Simulation summary

[harmonic transition-state theory on r2SCAN+rVV10//rev-vdW-DF2] the reaction RuO(cymene)* → Ru(cymene)* + O* on Ru(10-15) precovered with 8.9 O per nm², 1.69 nm² cell, cymene: p-cymene (remark: the same calculation in rev-vdW-DF2 missed its lab check on clean surfaces' barriers; the layer rearranges into a higher form than its reference, and a lower one may exist; the layer has a lower arrangement that the search missed; the search may have missed a lower arrangement of the layer): log10 of the forward rate constant in s⁻¹ at 200 °C = 7.7, log10 of the forward rate constant in s⁻¹ at 300 °C = 8.6, log10 of the forward rate constant in s⁻¹ at 400 °C = 9.2